DFT results

1. model of the native oxide film on cobalt, wurtzite CoO(0001) with bridging OH at a surface density of 5.7 nm⁻², reaction O-[C6H11]* + Ru(EtCp)2 → O-Ru(EtCp)* + [C6H11]EtCp (Ru(EtCp)2 = bis(ethylcyclopentadienyl)ruthenium) at a full inhibitor layer of 3-hexyne (bound by hexyne + H* → C6H11*; 2.8 per nm²), supercell area of 1.40 nm²: r²SCAN+rVV10 (remark: not checked against measurements; from a constrained structure, not a true saddle) TS energy relative to separated reactants 5.65 eV, barrier height measured from the adsorbed state 6.31 eV
2. amorphous HfO2 with 6.7 F per nm², reaction Ru(tmm)(CO)3 → Ru(tmm)(CO)2* + CO (Ru(tmm)(CO)3 = tricarbonyl(trimethylenemethane)ruthenium) at a full inhibitor layer of aniline (bound by aniline → aniline*; 3.3 per nm²), 1.19 nm² cell, gas at 10 Pa: transition-state theory on optB88-vdW//r²SCAN+rVV10 (remark: not checked against measurements; from a constrained structure, not a true saddle; one patch of a glass that a learned potential made; the slab has a lower form; with estimated vibrations) log₁₀ of the net reaction rate per surface site (s⁻¹) at 150 °C, side reactions ignored -22.3, log₁₀ of the net reaction rate per surface site (s⁻¹) at 250 °C, side reactions ignored -18.3, log₁₀ of the net reaction rate per surface site (s⁻¹) at 350 °C, side reactions ignored -15.5
3. clean W(110), reaction [C8H17S]* + Hf(NMe2)4 → NMe2* + [C8H17S]Hf(NMe2)3 (Hf(NMe2)4 = tetrakis(dimethylamido)hafnium) at a full inhibitor layer of 1-octanethiol (bound by OctSH → C8H17S* + ½ H2; 6.1 per nm²), less one molecule per cell,, 1.48 nm² slab cell, gas phase at 10 Pa: transition-state theory on optB88-vdW//r²SCAN+rVV10 (remark: not checked against measurements; an inhibitor lifts off the surface, over an unknown barrier; from a constrained structure, not a true saddle; the final products' energy is unknown; with estimated vibrations) log₁₀ of the net reaction rate per surface site (s⁻¹) at 150 °C, side reactions ignored -75.2, log₁₀ of the net reaction rate per surface site (s⁻¹) at 250 °C, side reactions ignored -62.1, log₁₀ of the net reaction rate per surface site (s⁻¹) at 350 °C, side reactions ignored -53.2
4. bare TiN(100) surface, WOCl4 adsorbed on a full inhibitor layer of butanethiol (bound by BuSH → C4H9S* + ½ H2; 5.6 per nm²), less one molecule per cell,, 1.78 nm² slab cell, gas phase at 10 Pa: transition-state theory on r²SCAN+rVV10 (remark: not checked against measurements; it binds more strongly between the inhibitors; rates may be too high at low temperature; the adsorbed precursor is ionized, so this holds only at about one per cell; the reference layer relaxed to a lower form; with estimated vibrations) common logarithm of the fraction of sites occupied by the intact molecule at equilibrium at 400 °C, disregarding reactions -6.5
5. clean Ru(10-10), reaction MoO2Cl2 → MoO2Cl* + Cl* at a full inhibitor layer of aniline (bound by aniline → C6H6N* + ½ H2; 3.3 per nm²), supercell area of 0.92 nm²: r²SCAN+rVV10 (remark: an unconfirmed saddle; r2SCAN+rVV10's magnetism here may be an artefact; the inhibitors move aside, over an unknown barrier) Bader atomic charge of the Mo atom taking part in the reaction, at the transition state 2.38 e, Bader atomic charge of the Cl atom taking part in the reaction, at the transition state -0.56 e
6. clean Cu(111), bis(hexafluoroacetylacetonato)copper adsorbed on a full inhibitor layer of butanethiol (bound by BuSH → C4H9S* + ½ H2; 6.1 per nm²), 1.48 nm² slab cell, gas phase at 10 Pa: transition-state theory on optB88-vdW//r²SCAN+rVV10 (remark: not checked against measurements; with estimated vibrations) common logarithm of the fraction of sites occupied by the intact molecule at equilibrium at 250 °C, disregarding reactions -1.4
7. amorphous Si3N4 with 4.3 NH2 and 4.3 NH per nm², carrying the product of Ru(PhEt)(Et-chd) → Ru(PhEt)* + Et-chd, reaction Ru(PhEt)* + H2 → Ru(PhEt)(H2) (which leaves the surface, with the co-reactant's H-H bond parted), 1.16 nm² slab cell, gas phase at 10 Pa: transition-state theory on r²SCAN+rVV10 (remark: not checked against measurements; a higher saddle may lie on the way; a lower path may exist; a spin crossing wasn't calculated; an upper limit; includes a rearrangement of the surface; its edge-sharing tetrahedra may be unusually reactive; its electronic state is in doubt; one patch of a glass that a learned potential made; the precursor's own reaction is doubtful; the reference surface relaxed to a lower form; the slab has a lower form; the surface rearranged as it relaxed) Arrhenius activation energy of the reaction from the adsorbed state at 250 °C 0.54 eV, log10 of the frequency factor for reaction of the adsorbed molecule in s⁻¹ at 250 °C 10.8, log10 of the first-order rate constant for reaction of the adsorbed species, in s⁻¹, at 250 °C 5.6
8. model SiOCH: methylated a-SiO2, 2.8 Si-CH3 nm⁻², 1.4 OH nm⁻², reaction C2H3O2* + N2H4 → AcOH + NHNH2* at a full inhibitor layer of acetic acid (bound by AcOH + OH* → C2H3O2* + H2O; 0.7 per nm²), supercell area of 1.45 nm²: rev-vdW-DF2//r²SCAN+rVV10 (remark: r2SCAN+rVV10 missed its lab check on layers' densities and losses; one patch of a glass that a learned potential made; the slab may have a lower form) reaction energy from the separated reactants to the adsorbed products -0.06 eV, E(separated products) − E(separated reactants) 0.34 eV, gaseous product desorption energy 0.39 eV
9. amorphous Si2N2O slab bearing NH2 (1.7 nm⁻²), OH (3.4 nm⁻²) and NH (3.4 nm⁻²), bis(ethylcyclopentadienyl)ruthenium adsorbed on a full inhibitor layer of (dimethylamino)trimethylsilane (bound by SiMe3(NMe2) + H* → SiC3H9* + C2H7N; 2.5 per nm²), less one molecule per cell,, supercell area of 1.18 nm²: r²SCAN+rVV10 (remark: one patch of a glass that a learned potential made; the slab has a lower form) d_min(H_molecule–H_inhibitor) 2.14 Å, precursor Ru height above the top non-hydrogen atom of the undisturbed layer 1.0 Å, sum of the Bader net atomic charges over the adsorbed molecule 0.00 e
10. bare TaN(100) (cubic, distorted), reaction [C2H5O]* + HfCl4 → Cl* + [C2H5O]HfCl3 at a full inhibitor layer of ethanol (bound by EtOH → C2H5O* + ½ H2; 7.8 per nm²), less one molecule per cell,, 1.54 nm² slab cell, gas phase at 10 Pa: transition-state theory on rev-vdW-DF2//r²SCAN+rVV10 (remark: not checked against measurements; a higher saddle may lie on the way; an unconfirmed saddle; in the adsorbed product the ligand only bridges to the surface; its electronic state is in doubt; the ideal slab's distortion is peculiar to this cell; with estimated vibrations) log₁₀ of the net reaction rate per surface site (s⁻¹) at 150 °C, side reactions ignored -29.3, log₁₀ of the net reaction rate per surface site (s⁻¹) at 250 °C, side reactions ignored -23.9, log₁₀ of the net reaction rate per surface site (s⁻¹) at 350 °C, side reactions ignored -20.2
11. AlN(0001), with NH2 on three in four of the top Al atoms and NH3 on the rest, carrying the product of RuCpEt(CO)2 → Ru(C5H5)Et(CO)* + CO, reaction Ru(C5H5)Et(CO)* + H2 → RuHEt(CO)* + CpH, 1.00 nm² cell: HSE06-D3(BJ)//r²SCAN+rVV10 (remark: not checked against measurements; other bonds change too; the polar slab has an unscreened field; the precursor's own reaction is doubtful) reaction energy from the separated reactants to the adsorbed products 0.32 eV, gaseous product desorption energy 0.78 eV
12. Co(0001), with a full layer of H in fcc hollows, reaction Ru(EtCp)2 → Ru(EtCp)* + EtCp* (Ru(EtCp)2 = bis(ethylcyclopentadienyl)ruthenium), 0.84 nm² cell: r²SCAN+rVV10 (remark: not checked against measurements) reaction energy from the separated reactants to the adsorbed products 0.38 eV
13. OH-terminated amorphous Al2O3 (7.2 OH nm⁻²), reaction O-H* + WCl5 → O-WCl4* + HCl at a full inhibitor layer of acetylacetone (enol) (bound by Hacac + OH* → C5H7O2* + H2O; 3.6 per nm²), less one molecule per cell,, 1.11 nm² slab cell, gas phase at 10 Pa: transition-state theory on HSE06-D3(BJ)//r²SCAN+rVV10 (remark: not checked against measurements; a product has no bond to the surface, and might desorb; a surface atom is drawn up, over an unknown barrier; from a constrained structure, not a true saddle; one patch of a glass that a learned potential made; the slab has a lower form; the top may be a constrained point on the way into the layer; with estimated vibrations) log10 kr (reverse reaction, kr in s⁻¹) at 400 °C 3.5
14. a-MoO3 surface (4.1 OH nm⁻²) representing the native oxide of molybdenum, reaction Mo(MeCp)(CO)2(NO) → Mo(CO)2(NO)* + MeCp* (Mo(MeCp)(CO)2(NO) = dicarbonyl(methylcyclopentadienyl)(nitrosyl)molybdenum), supercell area of 1.46 nm²: HSE06-D3(BJ)//r²SCAN+rVV10 (remark: r2SCAN+rVV10 missed its lab check on barriers; a lower path may exist; a structure isn't fully relaxed; one patch of a glass that a learned potential made; the saddle may be that of another motion) barrier height measured from the adsorbed state 2.31 eV, TS energy relative to separated reactants 1.25 eV
15. rutile SnO2(110) with 4.7 nm⁻² terminal OH and 4.7 nm⁻² bridging OH, reaction O-H* + Hf(NMe2)4 → O-Hf(NMe2)3* + HNMe2 (Hf(NMe2)4 = tetrakis(dimethylamido)hafnium), 1.29 nm² slab cell, gas phase at 10 Pa: transition-state theory on HSE06-D3(BJ)//r²SCAN+rVV10 (remark: r2SCAN+rVV10 missed its lab check on sticking probabilities; a lower, reacted state exists; an upper limit; no saddle was found; sensitive to the slab's thickness) log10 of the reaction probability at 250 °C 0.0
16. Si(100)-(2×1) with one Si–NH2 and one Si–H per dimer and all Si–NH2 sites along the same edge of the row, reaction N-H* + MoCl5 → N-MoCl4* + HCl, supercell area of 1.18 nm²: rev-vdW-DF2//r²SCAN+rVV10 (remark: not checked against measurements; other bonds change too; the adsorbed by-product has given its proton to another atom) reaction energy from the separated reactants to the adsorbed products -1.23 eV, gaseous product desorption energy 0.70 eV